[r2SCAN meta-GGA] a-In–Ga–Zn–O with cation ratio In:Ga:Zn = 1:3:6, Ga atom (neighbours O at 1.83, 1.90 and 1.90 Å; nearest metal Zn at 2.93 Å; 1.81 Å from the defect) with the most spin in its sphere at an O vacancy (charge +1; the missing O was bonded to 2 Ga and 1 Zn; nearest metals Ga at 1.8 Å, Zn at 2.2 Å, Ga at 2.3 Å, Zn at 3.1 Å and Ga at 3.1 Å) (remark: a learned potential made the glass; it may ionize in a larger cell; this form is never the stable one in HSE06): atomic s spin population ρ_s in the PAW sphere = 0.135 electrons, atomic p spin population (PAW sphere) = 0.107 electrons, on-site d spin population (PAW sphere) = 0.002 electrons
[LAK on r2SCAN geometries] a-In–Ga–Zn–O with cation ratio In:Ga:Zn = 1:1:2, Ga atom (neighbours O at 1.81, 1.83 and 1.89 Å; nearest metal Zn at 2.72 Å; 2.3 Å from the defect) with the most spin in its sphere at an O vacancy (charge +1; the missing O was bonded to 1 In, 1 Ga and 2 Zn; nearest metals Zn at 2.2 Å, Ga at 2.3 Å, In at 2.5 Å, Zn at 2.7 Å and Zn at 2.9 Å) (remark: a learned potential made the glass; this form is never the stable one in HSE06): atomic s spin population ρ_s in the PAW sphere = 0.086 electrons, atomic p spin population (PAW sphere) = 0.096 electrons, on-site d spin population (PAW sphere) = 0.009 electrons